r2SCAN predicts that hydrogen trapped by the titanium vacancy in Ti<sub>2</sub>CN in I4<sub>1</sub>/amd (nearest neighbors of H: 1 C) has a H LVM energy (lowest of 3 modes, fixed host) of 56 meV, a H vibrational energy ħω (middle of three modes, frozen host lattice) of 69 meV and a highest of the three localised-mode energies of hydrogen (frozen host) of 354 meV.
r2SCAN gives an interstitial H atom (H<sub>i</sub>) in Ti<sub>2</sub>AlC in P6<sub>3</sub>/mmc (a further low-energy site, H surrounded by 3 Al and 2 Ti, offset 1.76 Å from the closest undisplaced Al position) a H LVM energy (lowest of 3 modes, fixed host) of 79 meV, a H vibrational energy ħω (middle of three modes, frozen host lattice) of 105 meV and a highest of the three localised-mode energies of hydrogen (frozen host) of 105 meV.